Simulation summary

At the vdW-DF3-opt2 level, V3TeSe in Cmcm (remark: doubtful: it includes the strain energy of another functional's geometry) shows a mixing energy relative to V₃Te₂ and V₃Se₂ in the I4/mmm structure of 1.041 meV atom⁻¹.